DFT results

When N_{O}–B_{Si} in quartz (SiO₂) in P3₂21, No. 154 (charge +1, C1 symmetry, local vibrational mode: the 2nd highest of 3) is calculated with RPBE at r2SCAN's lattice (remark: its lab check passed, but had no case like this; may lie within the host's longitudinal optical band), the harm. freq. is 1249 cm-1.